1:1 complex formation in water (RuO(O$_2$)(OH)$_2$(H$_2$O) + H$_2$O$_2$ ⇄ RuO(HO$_2$)(O$_2$)(OH)(H$_2$O)$_2$), ligand, in any protonation state: peroxide / r2SCAN-D4/SMD//B3LYP-D4 with 12 explicit outer waters (remark: not checked against measurements, and ωB97M-V/SMD's mean absolute error on binding constants is 1.8 log units; a ligand is largely a radical, so the oxidation state is only formal) / log10(K$_{eq}$) at T = 25 °C: 3.4
solid Pb(Me)4, molecular crystal, space group Pa-3, 8 formula units per primitive cell / r2SCAN+rVV10//rev-vdW-DF2 (remark: the same calculation in rev-vdW-DF2 missed its lab check on differences between like compounds; the crystal has an imaginary mode) / magnitude of the static lattice energy (vibrations neglected): 57.7 kJ/mol / enthalpy change on sublimation at 298 K: 50.2 kJ/mol
an O vacancy near the interface of Si2N2O on Si(001), 2.3 Å into the amorphous Si2N2O from interface 2, at a site bonded to 2 Si / HSE (remark: one site in one model; includes a wider rearrangement of the stack; this method missed its lab check) / effective correlation energy U_eff at charge state +1: -0.98 eV
Si–N bond cleavage in the silicon oxynitride cluster model Si(OSiH$_3$)(NH$_2$)$_2$-NHSiH$_3$ by OH⁻ in aqueous solution, 3 additional explicit H₂O, etchant at 1 mol L⁻¹, alternative pathway (associative) rather than the lowest found / ωB97M-V/C-PCM//B3LYP-D4 (remark: this method missed its lab check; ωB97M-V's Si-N barriers are far below those from measured etch rates) / ΔG‡ at 25 °C (maximum rise in G from the reactants or any prior minimum): 55.0 kJ/mol
amorphous InGaZnO4 (cooled at 3 K/ps), Zn atom (bonded to 4 O at 1.90 to 2.08 Å), defect-free, quenched sample 7 / r²SCAN (remark: such values missed their lab check; a learned potential made the glass) / zinc-67 quadrupolar coupling C_Q: -23.7 MHz / EFG asymmetry parameter η: 0.65
the aqueous cleavage of the Si-N bond of SiF3-NHSiH3 (a cluster model of silicon nitride) by HF2⁻, 3 further explicit waters, etchant at 1 mol/L, associative path / ωB97M-V/C-PCM//B3LYP-D4 (remark: this method missed its lab check; in ωB97M-V/SMD it lies below a neighboring minimum, so is no barrier from that side) / ΔG(separated reactants → TS2) at 25 °C (H transfer): -5.3 kJ/mol
clean Co(0001) surface, reaction Ru(EtCp)2 → Ru(EtCp)* + EtCp* (Ru(EtCp)2 = bis(ethylcyclopentadienyl)ruthenium) at a full inhibitor layer of bis(dimethylamino)dimethylsilane (bound by SiMe2(NMe2)2 → SiC6H17N2* + ½ H2; 0.7 per nm²), 1.47 nm² surface unit cell, gas-phase pressure of 10 Pa / transition-state theory on rev-vdW-DF2//r2SCAN+rVV10 (remark: not checked against measurements; from a constrained structure, not a true saddle; the inhibitors move aside, over an unknown barrier; with estimated vibrations) / log10 of the net rate per site in s⁻¹ at 150 °C, ignoring competing reactions: 4.1 / log10 of the net rate per site in s⁻¹ at 250 °C, ignoring competing reactions: 3.7 / log10 of the net rate per site in s⁻¹ at 350 °C, ignoring competing reactions: 2.7
amorphous SiO$_2$ film surface with an areal OH density of 4.1/nm², reaction O-H* + GeCl4 → O-GeCl3* + HCl, 1.45 nm² surface unit cell, gas-phase pressure of 10 Pa / transition-state theory on optB88-vdW//r2SCAN+rVV10 (remark: r2SCAN+rVV10 missed its lab check on sticking probabilities; a higher saddle may lie on the way; one patch of a glass that a learned potential made; the adsorbed and transition states count from slightly different forms of the surface; the slab has a lower form) / log10 of the net rate per site in s⁻¹ at 150 °C, ignoring competing reactions: -4.3 / log10 of the net rate per site in s⁻¹ at 250 °C, ignoring competing reactions: -3.6 / log10 of the net rate per site in s⁻¹ at 350 °C, ignoring competing reactions: -3.1 / log10 of the net rate per site in s⁻¹ at 450 °C, ignoring competing reactions: -2.7
monoclinic hafnium(IV) oxide, Cu-on-Hf substitution, charge -2, spin 1/2, about C1 symmetry, nucleus: Hf with 7 O at 1.99 to 2.27 Å, 3.73 Å from the atom with the most spin / DD-PBE0 on HSE06 geometries / ∫(ρ↑ − ρ↓) dV over the atom's Voronoi cell: 0.005 electrons
B2 YMg (Pm-3m), r2SCAN structure / r2SCAN + SOC + Boltzmann transport with a constant relaxation time (remark: the same calculation in r2SCAN missed its lab check on Hall coefficients for a constant mean free path; the mean Hall coefficient's sign depends on the scattering that is assumed) / low-field Hall coefficient R$_0$ at T = 295 K: 0.476 ×10⁻¹⁰ m³/C
elemental silicon (Si), substitutional B dopant paired with a substitutional Zn dopant, charge 0, spin 1/2, about Cs symmetry, nucleus: Si with 4 Si at 2.36 to 2.37 Å, 3.81 Å from the atom with the most spin, mean of 2 alike, the higher in isotropic coupling's size of 2 such / HSE (remark: the ground state is unsure; probably depends on the cell's size; the isotropic part lacks core polarization) / ²⁹Si A-tensor principal component of least magnitude: -4.56 MHz / ²⁹Si A-tensor principal component of second-largest magnitude: -5.11 MHz / ²⁹Si A-tensor eigenvalue of greatest magnitude: -18.4 MHz
CH$_3$CHC(O)CHCCHCHCH(ads) on Ru(0001) / rev-vdW-DF2 / Bader charge on the adsorbate (net): -1.33 e / work function change upon adsorption at one adsorbate per 1.02 nm²: -0.84 eV / maximum harmonic vibrational wavenumber of the adsorbate: 3040 cm⁻¹
monoclinic ZrO2 (P21/c), F on O's site, in its lowest form at each charge / DD-r2SCAN (remark: not checked against measurements) / E(+/0) - E$_{VBM}$: 5.56 eV / ∂(ε(+1/0) − E$_{VBM}$)/∂P: 21 meV/GPa / pressure coefficient of the depth of the (+1/0) charge transition level below the conduction band edge: -19 meV/GPa
periodically repeated stack of (001)-oriented TiO$_2$ and SnO$_2$ layers on a common anatase lattice, 2 and 2 cation planes in turn, stress-free, space group Pmma / GGA-PBEsol (remark: not checked against measurements) / calculated band-gap energy: 2.1 eV
gaseous AlMe3(OMe2)⁺, doublet, cation of: (dimethyl ether)trimethylaluminium / ωB97X-D3(BJ) / maximum Hirshfeld spin population on a single CH3 ligand: 0.77 / Hirshfeld spin population on the dimethyl ether ligand: 0.01
disilicon dinitride oxide (Si$_2$N$_2$O) (No. 36), Zn-on-Si substitution, lowest formation energy configuration for each q / DD-r2SCAN (remark: not checked against measurements) / E(−/2−) - E$_{VBM}$: 2.86 eV / ∂(ε(-1/-2) − E$_{VBM}$)/∂P: 18 meV/GPa / pressure coefficient of the depth of the (-1/-2) charge transition level below the conduction band edge: 45 meV/GPa
splitting of an adsorbed H$_2$ molecule into 2 H adatoms on B-precovered Ir(111), B coverage 23.3 nm⁻², A = 1.03 nm² / optB88-vdW//rev-vdW-DF2 (remark: the same calculation in rev-vdW-DF2 missed its lab check on clean surfaces' barriers; the search may have missed a lower arrangement of the layer; the clean surface's value is doubtful) / difference in gas-referenced transition-state energy between the covered and clean surfaces (covered − clean): 0.23 eV
CH$_2$CH(C)O(ads) on Mo(321) / rev-vdW-DF2 / smallest bond length between C of the adsorbate and Mo of the surface: 2.12 Å / smallest bond length between O of the adsorbate and Mo of the surface: 2.05 Å / largest C-C bond length inside the adsorbate: 1.56 Å / maximum C–H bond distance in the adsorbate: 1.11 Å / length of the C–O bond in the adsorbed state: 1.53 Å
amorphous InGaZnO_x (In/Ga/Zn molar ratio 3/1/1), O atom (bonded to 3 In and 1 Zn; 2.75 Å from the defect) at interstitial H (charge -1; as a hydroxyl; nearest metals Zn at 2.5 Å, Ga at 2.5 Å, Zn at 2.5 Å, In at 2.6 Å and In at 2.8 Å) / LAK on r2SCAN geometries (remark: such values missed their lab check; a learned potential made the glass; it may ionize in a larger cell; metals trap two of the electrons, and in HSE06 such forms are almost never as stable as charge +1; includes a lasting rearrangement of the glass) / ¹⁷O quadrupole coupling C_Q (eQV_zz/h): 2.95 MHz
gaseous Si(nPr)F3, name: trifluoro(propyl)silane / PBE0-D3(BJ)//ωB97X-D3(BJ) (remark: not checked against measurements) / vertical ionization energy: 11.48 eV / first adiabatic ionization energy: 10.41 eV
bare C54-TiSi2(001), reaction C3H9Si* + H2 → C3H10Si + H* at a full inhibitor layer of (dimethylamino)trimethylsilane (bound by SiMe3(NMe2) → SiC3H9* + C2H6N*; 1.3 per nm²), 1.57 nm² cell, gas at 10 Pa / transition-state theory on r2SCAN+rVV10 (remark: this method missed its lab check on layers' densities and losses; a higher saddle may lie on the way; the slab has a lower form) / log10 of the net rate per site in s⁻¹ at 150 °C, ignoring competing reactions: -0.3 / log10 of the net rate per site in s⁻¹ at 250 °C, ignoring competing reactions: 0.2 / log10 of the net rate per site in s⁻¹ at 350 °C, ignoring competing reactions: 0.6 / log10 of the net rate per site in s⁻¹ at 450 °C, ignoring competing reactions: 0.8
YO⁺ + OH⁻ channel in the electron-impact ion-pair dissociation of gas-phase YO(OH) / CCSD(T)//ωB97X-D3(BJ) (remark: not checked against measurements) / E$_{th}$ (thermochemical, 0 K): 8.89 eV
gas-phase ion-pair formation e⁻ + SiH2(thf) → SiH2⁻ + THF⁺ + e⁻, thf: tetrahydrofuran / r2SCAN-D4//ωB97X-D3(BJ) (remark: not checked against measurements) / E$_{th}$ (thermochemical, 0 K): 8.57 eV
fcc Rh Σ5(001) twist GB with P solute, interstitial solute, 1.38×10¹⁴ atoms/cm² / PBEsol + Landauer transport (remark: the same calculation in r2SCAN missed its lab check on pure metals' clean boundaries; the solute changed the boundary's structure; the functionals differ widely on the added resistance; may not be converged) / solute-induced increase in specific grain boundary resistance: 0.010 fΩ m² / ASR (area-specific resistance): 0.431 fΩ m² / average probability of electron reflection: 50.5 % / ballistic Landauer conductance per unit area: 1.172 ×10¹⁵ S/m²
clean InP(110), O atom (bonded to C, and to In of the surface) of intact adsorbed acetic acid, adsorbed at an areal density of 0.68/nm² / HSE06 ΔSCF on r2SCAN+rVV10 geometries (remark: its lab check passed, but had no case like this; less sure, as electrons probably drifted into a level that the hole pulls down) / O 1s XPS binding energy referred to the vacuum level of the surface before adsorption and calibrated to a single measured peak: 537.57 eV
Be-doped rocksalt Al$_{0.67}$Sc$_{0.33}$N with 6.25% cation substitution and charge-compensating vacancies on 2.08% of the nitrogen sites, fully relaxed, single Al$_{29}$Sc$_{16}$Be$_3$N$_{47}$ SQS / r2SCAN+rVV10 (remark: this method missed its lab check) / total energy relative to the wurtzite structure: 110.2 meV per formula unit
β-gallium sesquioxide (No. 12), Ga self-interstitial, charge +1, atom: Ga with 4 O at 1.95 to 2.04 Å and 1 Ga at 2.26 Å, part of the defect / r2SCAN ΔSCF (remark: such values missed their lab check, which had only other elements) / ΔE$_B$(Ga 2p) relative to the perfect-crystal Ga site average: -0.31 eV / initial-state Ga 2p binding-energy shift with respect to the Ga site average in the pristine crystal: 0.36 eV / final-state term of the Ga 2p CLS (referenced to the mean of all Ga sites in the defect-free bulk): -0.67 eV
TiN(111) capped by 1 ML O in the next-layer N positions, with one in three O bearing H, reaction O-H* + SiMe3(NMe2) → O-SiMe3* + HNMe2 (SiMe3(NMe2) = (dimethylamino)trimethylsilane), 0.93 nm² surface unit cell, gas-phase pressure of 10 Pa / transition-state theory on optB88-vdW//r2SCAN+rVV10 (remark: r2SCAN+rVV10 missed its lab check on sticking probabilities; a higher saddle may lie on the way) / Arrhenius activation energy at 250 °C, relative to the adsorbed state: 1.56 eV / log10[k(250 °C)/s⁻¹] for the adsorbed precursor state reacting: -5.1 / base-10 logarithm of the reverse rate coefficient in s⁻¹ at 250 °C: -2.1 / log10 of the reactive sticking coefficient at 250 °C: -11.3
tetragonal (P42/nmc) HfO$_2$ doped with 6.25 at.% Ce (cation basis), Hf$_{30}$Ce$_2$O$_{64}$ SQS supercell, one configuration, matched to the polar phase's (111) plane at +1% biaxial strain, own lowest-energy orientation / r2SCAN+rVV10 (remark: this method missed its lab check; the tetragonal cell is distorted, and is tetragonal only on average) / relative energy with respect to the ferroelectric Pca2_1 film: 61.3 meV per formula unit
gas-phase reaction ZrMe(NMe2)3 → Zr(NMe2)3 + Me / PBE0-D3(BJ) (remark: not checked against measurements) / BDE_298: 297.9 kJ/mol / ΔrS(298 K, 1 bar): 151 J/(mol K)
monoclinic HfO2(001) between TaC(001) electrodes, model's 3 O atoms bonded to three Hf and one Ta in the monoclinic HfO2(001) in a stack / PBEsol on r2SCAN geometries (remark: atoms' shifts narrowly missed their lab check; one small model of the interface; the shift's zero is unsure by a few tenths of an eV) / average oxygen 1s binding-energy shift without final-state effects, measured from the mean line position in monoclinic HfO$_2$(001) at a distance of 3 to 5.5 Å from the metal: 0.03 eV / lowest O 1s binding-energy shift in the initial-state approximation, with respect to the average for atoms 3–5.5 Å from the metal in monoclinic HfO$_2$(001): -0.02 eV / maximum initial-state O 1s core-level shift relative to the mean line in monoclinic HfO$_2$(001) at 3 to 5.5 Å from the metal: 0.06 eV
titanium trialuminide (TiAl$_3$) (No. 139), diffusion of interstitial F, fast-diffusion direction, parallel to the (001) plane / r2SCAN+rVV10 + harmonic transition-state theory on rescaled r2SCAN geometries and vibrations (remark: not checked against measurements) / log₁₀ D (D in m²/s) at 100 °C: -9.2 / log₁₀ D (D in m²/s) at 400 °C: -8.3 / log₁₀ D (D in m²/s) at 800 °C: -7.8 / activation energy for diffusion from the Arrhenius slope at 400 °C: 0.16 eV / log10 of the diffusion pre-exponential factor D$_0$ (m²/s) at 400 °C: -7.1